First-principles data

β-Si₃N₄(101̄0) surface with 4.5 NH₂ and 4.5 NH groups per nm², B atom (bonded to 3 Cl, and to N of the surface) of intact adsorbed BCl3, coverage 0.76 per nm² by HSE06 ΔSCF on r²SCAN+rVV10 geometries (remark: its lab check passed, but had no case like this) -> B 1s core-level binding energy (CLBE, from the surface's pre-adsorption vacuum level, aligned to one measured peak) 197.00 eV
In-Ga-Zn oxide (amorphous, 2:1:2 metal atomic ratio), In atom (bonded to 4 O; 3.57 Å from the defect) at an O vacancy holding one H (charge +1; as H on metal; the missing O was bonded to 1 In, 1 Ga and 1 Zn; nearest metals Ga at 1.9 Å, Zn at 2.2 Å, Zn at 2.7 Å, In at 3.0 Å and Ga at 3.7 Å) by HSE06 on r²SCAN geometries (remark: such values missed their lab check, which had only other elements; a learned potential made the glass) -> ¹¹⁵In nuclear quadrupole coupling constant (C_Q) -214 MHz
sinoite (Si₂N₂O), Ge-for-Si substitution, charge -2, atom: Ge with 1 O at 1.83 Å and 2 N at 2.03 to 2.04 Å, part of the defect by r²SCAN (remark: metastable, as the same atoms form a lower defect) -> ground-state Bader charge of Ge 1.21 e
In-Ga-Zn oxide (amorphous, 1:1:2 metal atomic ratio), In atom (neighbours O at 2.08, 2.12, 2.16 and 2.19 Å; nearest metal Zn at 3.30 Å; 2.06 Å from the defect) at an O vacancy with one H 4.3 Å away (charge 0; as H on metal; the missing O was bonded to 2 In and 2 Zn; the metals nearest to the vacant site are Zn at 1.9 Å, In at 2.1 Å, Zn at 2.2 Å, Zn at 2.6 Å and Zn at 3.2 Å) by r²SCAN (remark: not checked against measurements; a learned potential made the glass; it may ionize in a larger cell; this method's Ga and In couplings were 30 to 70% too small in two measured radicals; the isotropic part lacks core polarization; this form is never the stable one in HSE06) -> ¹¹⁵In hyperfine tensor average (A_xx + A_yy + A_zz)/3 1333 MHz, ¹¹⁵In hyperfine coupling tensor principal component (smallest in magnitude) 1303 MHz, principal value of A(¹¹⁵In) with the second-largest magnitude 1304 MHz, principal hyperfine parameter A_ii of ¹¹⁵In (largest in magnitude) 1391 MHz
In-Ga-Zn oxide (amorphous, 5:1:6 metal atomic ratio), Zn atom (with a share of the trapped electrons; neighbours O at 1.95, 1.96 and 2.05 Å; nearest metal Ga at 2.65 Å; 1.91 Å from the defect) at an O vacancy holding one H (charge -1; as H on metal; the missing O was bonded to 1 In, 1 Ga and 2 Zn; nearest metals Ga at 1.5 Å, Zn at 1.9 Å, In at 2.0 Å, Zn at 2.7 Å and Zn at 2.8 Å) by r²SCAN (remark: such values missed their lab check; a learned potential made the glass; it may ionize in a larger cell; metals trap two of the electrons, and in HSE06 such forms are almost never as stable as charge +1) -> ⁶⁷Zn NMR quadrupolar coupling parameter C_Q -17.0 MHz, EFG asymmetry parameter η 0.46
Os-doped 2H-MoS₂ (P63/mmc) with 4.17% of Mo sites substituted (7.7×10²⁰ cm⁻³), bulk layered crystal, periodic array of neutral dopants, at the undoped r2SCAN+rVV10 lattice, site symmetry mm2, no spin-orbit coupling by LAK on r²SCAN+rVV10 geometries (remark: not checked against measurements) -> calculated ⟨E⟩ − E_v of the impurity band in the bandgap 0.38 eV, calculated E_min − E_VBM for the impurity band in the gap 0.25 eV, calculated E_top − E_VBM for the impurity band in the gap 0.45 eV, occupied fraction of the impurity-derived gap states 100 %, Os character of the in-gap impurity band 25 %, percentage of the dopant-induced band in the gap residing on the atoms next to osmium 11 %
reaction IrCp(CO)2* + H* → Ir(CO)2* + CpH* on Ir(100) by RPBE//rev-vdW-DF2 (remark: an adsorbate's ring lies on the surface, and has nearly left its metal; the path may rise further; only an estimate, as no saddle converged) -> activation barrier from reactants adsorbed at infinite separation 1.12 eV
O interstitial in amorphous In-Ga-Zn-O (In:Ga:Zn = 1:2:1), at a site where it rests at charge 0 as a peroxide ion, with O bonded to In at 2.11 Å, In at 2.21 Å, and O bonded to Zn at 2.03 Å, Zn at 2.21 Å, In at 2.25 Å by HSE06 (relaxed in HSE06) (remark: a learned potential made the glass; not checked against measurements, and a related check on crystals missed; the RPA puts such levels lower in energy; one site in one model) -> transition level ε(0/2−) measured down from the CBM 0.80 eV
clean Ru(0001) surface, C atom (bonded to 2 H, O and C; one of 3 alike) of intact adsorbed (3-aminopropyl)triethoxysilane, coverage 0.63 per nm² by PBEsol ΔSCF on r²SCAN+rVV10 geometries (remark: its lab check passed, but had no case like this) -> C 1s BE (vs. E_F, one-point calibration to experiment) 286.47 eV
rhombohedral Bi₂Te₃ (space group R3̄m, rhombohedral), Na-for-Bi substitution, in the growth that favours it most, with chemical potentials relative to the elements of -1.89 eV for Na and -0.67 eV for Bi by r²SCAN+rVV10 with HSE06 band edges + a hydrogenic model with r²SCAN's band mass (remark: not checked against measurements) -> formation energy at the VBM for charge state 0 1.24 eV, formation energy at the VBM for charge state -1 1.24 eV
nitrided SiO₂/4H-SiC (polar faces), interstitial H (charge +1; 2.3 Å into the 4H-SiC from the interface at the C face (000-1) of 4H-SiC; nearest its centre are H at 0.0 Å, C at 1.1 Å and Si at 2.0 Å) in a stack by PBEsol on HSE06 geometries (remark: atoms' shifts narrowly missed their lab check; one small model of the interface) -> initial-state shift in the 2p binding energy of one silicon atom caused by the defect centered 3.1 Å away 0.35 eV, defect-induced initial-state C 1s binding-energy shift averaged over 2 atoms 3.1 Å from the defect center 0.27 eV, defect-induced initial-state Si 2p binding-energy shift averaged over 2 atoms 3.2 Å from the defect center 0.34 eV, defect-induced initial-state C 1s binding-energy shift averaged over 2 atoms 3.2 Å from the defect center 0.28 eV, initial-state shift in the 1s binding energy of one carbon atom caused by the defect centered 3.3 Å away 0.32 eV
TiN/Al₀.₆₇Sc₀.₃₃N/TiN stack in short circuit ((0001)-oriented wurtzite film, Ti-terminated (111) electrodes), 8 cation planes thick, ordered alloy with zigzag chains of the rarer cation, rock-salt TiN strained to fit the film, single domain, with Ga in place of all the outermost cations at its top interface, polarized away from the top interface by LDA on r²SCAN+rVV10 geometries (remark: not checked against measurements; the electrode is strained by up to 5.6%; an interface reacted; carriers spilled into the film in r2SCAN+rVV10, so barriers and fields reflect a pinned band edge, not the interface) -> electron barrier shift ΔΦ_e at the upper interface (nonstoichiometric minus stoichiometric) -1.29 eV
fluorinated bixbyite In2O3(111), with 3.4 F per nm², ligand transfer F* + HBr → Br* + HF, which hands Br to a top In atom (originally bonded to 3 O and 3 F), 1.78 nm² cell by ωB97M-V//r²SCAN+rVV10 (remark: not checked against measurements) -> overall reaction energy, separated reactants to separated products -0.60 eV, energy of reaction from the isolated reactants to the adsorbed products, without desorption -1.14 eV, desorption energy (E_des) of the gas-phase product 0.53 eV
rhombohedral LaAlO₃, defect pair of a N-for-O substitution and a Si-for-Al substitution, in its lowest form at each charge by DD-r²SCAN (remark: rough, as the host's stress is far from linear; not checked against measurements) -> dε(+4/+1)/dP, referenced to the VBM -36 meV/GPa, d[E_C − ε(+4/+1)]/dP 27 meV/GPa
Sn–O bond-breaking reaction of HCl with the Sn(CH₃)(OH)₂-OSn(OH)₂CH₃ cluster (Sn-oxo photoresist model) in water, 3 further explicit waters, etchant at 1 mol/L, its parts already together, a path on which the metal first binds the new group by LC-ωPBE-D3(BJ)/SMD//B3LYP-D4 (remark: this method missed its lab check; the vibrations don't confirm a saddle; the metal has fewer neighbors than in many solids, so may react far more easily than its film; the metal may hold too few waters; ωB97M-V's barriers on metals are below measured ones; forms with a further bridge, which can be much lower, were left out) -> effective activation Gibbs energy at 25 °C (maximum rise above the lowest preceding minimum, reactants included) 16.3 kJ/mol, lg(k/s⁻¹) per bond from Eyring theory at 25 °C and c(preassociated etchant) = 1 mol/L 9.9
cluster of 6 niobium atoms on a silanized, (101)-oriented α-cristobalite SiO₂ substrate with 2.4 trimethylsilyloxy and 2.4 OH groups per square nanometre, lowest form found, unreacted with the surface by rev-vdW-DF2 (remark: the same calculation in r2SCAN+rVV10 missed its lab check; may include a change of the surface itself; an atom lies within the surface; rests on an intact structure that is metastable against reacting with the surface; a cluster reacted with the surface in this method; the flat form isn't level) -> formation energy per atom relative to the bulk metal 2.63 eV, ΔE of fission into supported clusters of size 3 and 3 5.80 eV
α-quartz GeO₂ (space group P3₁21, trigonal), defect pair of an Al-for-Ge substitution and a N-for-O substitution, charge 0, spin 1, about C1 symmetry, nucleus: O with 2 Ge at 1.73 to 1.74 Å, 2.68 Å from the atom with the most spin by DD-PBE0 on HSE06 geometries -> isotropic hyperfine parameter a for ¹⁷O -9.03 MHz, ¹⁷O dipolar hyperfine coupling T (A∥ = a_iso + 2T) -2.17 MHz, ¹⁷O C_Q -7.56 MHz, N↑ − N↓ in the atom's Voronoi cell 0.025 electrons
interfacial Al dangling bond backed by three N, with O added, in Si₃N₄ on the polar faces of Al₀.₂₅Ga₀.₇₅N, 0.7 Å into the Al0.25Ga0.75N from interface 1, the metal face, (0001), of Al0.25Ga0.75N against Si3N4 by HSE (remark: one site in one model; the passivant also bonds to other atoms; the defect moves or rebonds away from this site) -> integrated spin density in charge state -1 0.00 Bohr magnetons, shortest bond distance from the O atom, to a neighbouring Si, charge state -1 1.606 Å, IAO-based partial atomic charge on O at total charge -1 -0.94 e
diamond cubic Si (space group Fd-3m), K on Si's site, neutral, 1 unpaired electron, K relaxed off the site, 1e20 defects/cm³ by PBEsol (partly with r²SCAN force constants) + T-matrix and Boltzmann transport (remark: the same calculation in r2SCAN missed its lab check; leaves out scattering by the defect's spin or reorientation; from a small supercell, whose images affect the defect strongly; rough, as an atom is too loosely held to be harmonic; rough, as it relaxed to another structure than r2SCAN's; that move may be an artifact of one k-point; sensitive to a small gap between the defect's levels) -> relative lowering of the 300 K lattice thermal conductivity 71 %
O vacancy with 2 N in place of 2 O beside it near the interface of orthorhombic Hf0.5Zr0.5O2(100) on amorphous SiO2, 0.3 Å into the orthorhombic Hf0.5Zr0.5O2 from interface 1 by HISS (remark: one site in one model; a metastable level in HSE06; the defect moves or rebonds away from this site; a nearby site is lower; a lower state of another sort isn't counted; includes a wider rearrangement of the stack; the same calculation in HSE06 missed its lab check) -> ε(+5/+4) − E_VBM (orthorhombic Hf₀.₅Zr₀.₅O₂) 3.06 eV
a-In-Ga-O (cation ratio In:Ga = 1:2), O atom (bonded to 1 In and 2 Ga at 1.83 to 2.14 Å) (the lower in coupling of 2 such), defect-free, quenched sample 8 by r²SCAN with semicore states (remark: such values missed their lab check; a learned potential made the glass) -> nuclear quadrupole coupling constant C_Q of ¹⁷O 5.60 MHz
VAl3 (space group I4/mmm), D022 structure, in shear on (001) along [010], other stresses relaxed by r²SCAN -> G (small strain) 116 GPa
Rh atom dissolved interstitially in amorphous CaMgSi₂O₆, charge +3, mean over cells' lowest sites by r²SCAN (remark: a learned potential made the glass) -> Q_B(Rh) 1.32 e, total magnetic moment 0.0 Bohr magnetons
2H-MoSe2 (space group P63/mmc), interstitial Fe by r²SCAN+rVV10 with HSE06 band edges (remark: a lower state may be missing) -> lower limit of the stable charge states -1 e